ordered LiBaAs₀.₅P₀.₅ (P6̄m2) by r2SCAN+rVV10 → atomic volume 26.2 Å³/atom
Tl₂Y₂UTe₆ (C2/m) by r2SCAN+rVV10 → atomic volume 36.7 Å³/atom
Sr2IrPdN (P4/mmm) by r2SCAN → atomic volume 21.8 Å³/atom
YPdPtAl (P3̄m1) by r2SCAN → atomic volume 18.7 Å³/atom
BiI₂Cl (C2/m) by r2SCAN+rVV10 → atomic volume 40.2 Å³/atom
KYCuSe₃ (P2₁/m) by r2SCAN+rVV10 → atomic volume 26.9 Å³/atom
ordered BaPt₃In₀.₅Al₀.₅ (R3̄m) by r2SCAN → atomic volume 23.0 Å³/atom
KBaGaF₆ (P312) by r2SCAN → atomic volume 17.7 Å³/atom
SrCa₂SnTe₄ (P2/m) by r2SCAN+rVV10 → atomic volume 33.5 Å³/atom
La₂Rh₅Zn₂In (P4/mbm) by r2SCAN → atomic volume 17.8 Å³/atom
BaPd₂SbAs (I4/mmm) by r2SCAN → atomic volume 23.1 Å³/atom
Sc2RuSn2 (C2/m) by r2SCAN → atomic volume 21.4 Å³/atom
Y₂Cu₅Al₅ (Pmmm) by r2SCAN → atomic volume 16.0 Å³/atom
Ba₃Pd₈Au (R3m) by r2SCAN → atomic volume 20.6 Å³/atom
Ca2Pt4CuGa3 (P-4m2) by r2SCAN → atomic volume 18.2 Å³/atom
CeSbOSe₂ (P2₁/m) by r2SCAN → atomic volume 23.9 Å³/atom